First-principles data

At the PET-OMat-S (machine-learned potential) level, B27 titanium monosilicide (+2% [001] uniaxial strain) shows an energy relative to the unstrained cell of 4.714 meV/atom and a uniaxial stress, positive in tension of 4.957 GPa.
According to rigid-ion Morse (force field), cubic BaZrO3 (space group Pm-3m) (+2.4% biaxial strain in the (110) plane) has an energy relative to the unstrained cell of 17.00 meV/atom and a mean in-plane stress, positive in tension of 7.375 GPa.
At the PET-OMat-S (machine-learned potential) level, Ge$_{2}$Bi$_{2}$Te$_{5}$ (space group Cm, monoclinic) (ε$_{biax}$ = -2.4% in the (001) plane) shows an energy relative to the unstrained cell of 9.377 meV/atom and a mean in-plane stress, positive in tension of -1.828 GPa.
According to MEAM (force field), Fe$_{2}$CoNi (space group P4/mmm, tetragonal) (ε$_{biax}$ = -2.25% in the (001) plane) has an energy relative to the unstrained cell of 3.152 meV/atom and a mean in-plane stress, positive in tension of -1.677 GPa.
At the PBEsol level, anatase-type ZrO2 (space group I41/amd) (+3% uniaxial strain along [001], other dimensions held) shows an energy relative to the unstrained cell of 8.011 meV/atom and a uniaxial stress, positive in tension of 6.340 GPa.
At the PBE+D3(BJ) level, Hf3ZrSe5Te3 (space group Pm) (-3% biaxial strain in the (001) plane) shows an energy relative to the unstrained cell of 15.80 meV/atom and a mean in-plane stress, positive in tension of -3.192 GPa.
According to PBE+D3(BJ), demicheleite-(Br) (BiSBr) (space group Pnma) (-1.5% biaxial strain in the (100) plane) has an energy relative to the unstrained cell of 2.440 meV/atom and a mean in-plane stress, positive in tension of -0.967 GPa.
At the PBEsol level, InAlPSb (space group P-4m2) (-3% uniaxial strain along [100]) shows an energy relative to the unstrained cell of 6.405 meV/atom and a uniaxial stress, positive in tension of -2.464 GPa.